Simulation summary

At the HISS level, N_O in amorphous In-Ga-Zn-O (In:Ga:Zn = 1:4:1) (site: O, original first shell: 3 Ga at 1.85/1.90/2.13 Å + 1 Zn at 2.20 Å) (remark: a learned potential made the glass; not checked against measurements, and a related check on crystals missed; a single hole may be bound too weakly; one site in one model; includes a lasting rearrangement of the glass) shows a (0/+) charge transition level below the CBM of 1.24 eV and a (0/+) charge transition level above the VBM of 2.57 eV.
At the DD-PBE0 level, the Cl_O defect in a-Ga-Zn-O (Ga/Zn = 2/1) (at an O site with original Ga–O bond lengths of 1.84, 1.86 and 1.87 Å) (remark: a learned potential made the glass; not checked against measurements; one site in one model; the ion has left its site, so it's more like an interstitial near a neutral vacancy) shows a (-/+) charge transition level below the CBM of 1.08 eV.
According to r²SCAN, oxygen vacancy in amorphous indium–gallium–zinc oxide (In:Ga:Zn atomic ratio 10:1:1) (average over samples) (remark: a learned potential made the glass; not checked against measurements; the RPA puts such levels lower in energy; some of its traps are shallow in r2SCAN, and may ionise in a larger cell) has a +2/0 transition level depth below the conduction band edge, from the global-minimum site of each charge state of -0.72 eV.
According to HSE, interstitial O in amorphous In-Ga-Zn oxide (In:Ga:Zn = 1:1:4) (at a site where it rests at charge 0 as a peroxide ion, with O bonded to Zn at 1.94 Å, Zn at 2.02 Å, Zn at 2.26 Å, and O bonded to In at 2.11 Å, In at 2.19 Å) (remark: a learned potential made the glass; not checked against measurements, and a related check on crystals missed; the RPA puts such levels lower in energy; one site in one model) has a (2-/0) charge transition level below the CBM of 0.77 eV.